DFT results

At the HSE06+D3(BJ) level, HfPt2S6 in P-31m, trigonal shows a calculated band gap Eg of 1.99 eV.